Simulation summary

## Fe-Pd-Ag compound Fe2Pd6Ag, (001) surface slab, roughly 8 angstroms thick, using the ordered phase's crystallographic axes
MS0 results
work function: 4.31 eV